Calculations on a ruthenium interstitial defect in hexagonal gallium(III) nitride (lowest-energy structure taken separately for each charge) with HSE (remark: the spin is unsure; not checked against measurements) yield a change in defect formation energy at -1.5% volumetric strain under hydrostatic deformation, charge state 0 of 399 meV, a change in defect formation energy at +1.5% volumetric strain under hydrostatic deformation, charge state 0 of -385 meV, a change in defect formation energy at -2% biaxial strain in the (001) plane for charge state 0 of 640 meV, a change in defect formation energy at +2% biaxial strain in the (001) plane for charge state 0 of -638 meV, a ΔE_form (-1% strain, uniaxial stress ∥ [100], q = 0, most stable orientation) of 100 meV and a ΔE_form (+1% strain, uniaxial stress ∥ [100], q = 0, most stable orientation) of -118 meV.